[RPBE on r2SCAN geometries] single interstitial Si atom in a-Ta₅₀C₂₅N₂₅, relaxed from the largest voids, site-averaged (remark: the same calculation in r2SCAN missed its lab check; a learned potential made the glass; other atoms move most in some hops; some hops don't start from their lowest state; the glass settled further at some sites; single hops understate the barrier to diffusion): min Em (single hop) = 1.63 eV, E_sol at the TS of the minimum-barrier hop (vs. bulk Si) = 2.25 eV
[RPBE on r2SCAN geometries] single interstitial Mo atom in a-Ni₆₀Nb₄₀, relaxed from the largest voids, site-averaged (remark: the same calculation in r2SCAN missed its lab check; a learned potential made the glass; some hops end in hardly any well; single hops understate the barrier to diffusion): min Em (single hop) = 1.48 eV
[RPBE on r2SCAN geometries] single interstitial Y atom in a-TaN, relaxed from the largest voids, site-averaged (remark: the same calculation in r2SCAN missed its lab check; a learned potential made the glass; single hops understate the barrier to diffusion): min Em (single hop) = 2.55 eV, E_sol at the TS of the minimum-barrier hop (vs. bulk Y) = 1.81 eV
[RPBE on r2SCAN geometries] an extra Ta atom in amorphous Ru50Ta50, relaxed from the largest voids, mean over sites (remark: the same calculation in r2SCAN missed its lab check; a learned potential made the glass; single hops understate the barrier to diffusion): min Em (single hop) = 1.20 eV
[RPBE on r2SCAN geometries] an extra Ag atom in amorphous Ta4N5, relaxed from the largest voids, mean over sites (remark: the same calculation in r2SCAN missed its lab check; a learned potential made the glass; the glass settled further at some sites; some hops end in hardly any well; single hops understate the barrier to diffusion): min Em (single hop) = 2.04 eV, E_sol at the TS of the minimum-barrier hop (vs. bulk Ag) = 3.48 eV
[r2SCAN] single interstitial Zr atom in a-Ru₅₀Ta₅₀, relaxed from the largest voids, site-averaged (remark: this method missed its lab check; a learned potential made the glass; some hops end in hardly any well; single hops understate the barrier to diffusion): min Em (single hop) = 1.74 eV
[r2SCAN] single interstitial Ir atom in a-TiN, relaxed from the largest voids, site-averaged (remark: this method missed its lab check; a learned potential made the glass; single hops understate the barrier to diffusion): min Em (single hop) = 2.31 eV, E_sol at the TS of the minimum-barrier hop (vs. bulk Ir) = 3.20 eV
[r2SCAN] single interstitial Li atom in a-TaN, relaxed from the largest voids, site-averaged (remark: this method missed its lab check; a learned potential made the glass; the glass settled further at some sites; single hops understate the barrier to diffusion): min Em (single hop) = 1.53 eV, E_sol at the TS of the minimum-barrier hop (vs. bulk Li) = 0.82 eV